First-principles data

triclinic Hf3V2Se10 [P-1], S_Se (site 4 of 5), 1-in-20 replacement; vdW-DF-C09 (remark: doubtful: the cells may differ in a second way, such as a distortion that only some of them made, so their differences needn't come from the stated change); DOS near E_F (about ±0.4 eV) 0.436 states/eV per atom; spin polarization around the Fermi energy 67.04 %; total spin magnetic moment of the cell 4.527 μB; maximum site-projected spin moment 1.349 μB
hexagonal NbNi2Al [P6_3/mmc], Cd_Al, 1-in-8 replacement; HSEsol (remark: doubtful: the average over energy may be far from the value at the Fermi level itself, and can even change the other way); DOS near E_F (about ±0.4 eV) 0.351 states/eV per atom
monoclinic Hf4TaNb3N8 [Pm], neutral Va_Hf (site 2 of 4), supercell of 32 atoms; PBEsol; DOS near E_F (about ±0.4 eV) 0.342 states/eV per atom
orthorhombic Sc3TiN4 [Cmmm], C_N (next to 5 Sc and 1 Ti), 1-in-16 replacement; OFR2; DOS near E_F (about ±0.4 eV) 0.164 states/eV per atom